Calculated properties

Task: estimate the r²SCAN result for Sc2PdGa8 in P4/mmm.
Answer: L* value 84, CIELAB a* -1, b* (CIELAB color) 0.00 and CIELAB chroma C* 1